P42/nmc-phase ZrO2 whose cation sites are 18.8% Fe and whose O sites are 4.69% vacant, the vacancies compensating the dopant, stress-free, one quasi-random Zr26Fe6O61 cell / r²SCAN+rVV10 (remark: the tetragonal cell is distorted, and is tetragonal only on average) / mean Born effective charge on Fe atoms: 3.56 e / mean Born effective charge on Zr atoms: 5.40 e / mean Born effective charge on O atoms: -2.65 e